Calculated properties

compound; symmetry; system; functional; remark; isotropic ¹⁷⁷Hf hyperfine coupling a [MHz]; axial ¹⁷⁷Hf hyperfine coupling b (A∥ = a + 2b) [MHz]
HfO2; Pca21, #29; substitutional lanthanum impurity at the hafnium site neighboring a substitutional silicon impurity at the hafnium site (La_Hf–Si_Hf), charge 0, spin 1/2, about C1 symmetry, nucleus: Hf with 7 O at 2.05 to 2.23 Å, 2.23 Å from the atom with the most spin; PBEsol on HSE06 geometries; "a lower, rearranged state exists; the electron may be partly the host's own; the isotropic part lacks core polarization"; -13.5; -0.48